Compound	Space group	System	Method	net magnetic moment μ [μ_B/atom]
monoclinic Co2TaNbO8	C2/m	-	DFT-r2SCAN	0.00
GeNi2O4	Fd-3m	-	DFT-PBEsol	0.57
cubic Sr2HfFeO6	Fm-3m	biaxial ε∥ = +0.8%, (001) plane	AM05	0.20
PbCr3Sn4O12	Im-3	-	PBE+U	0.20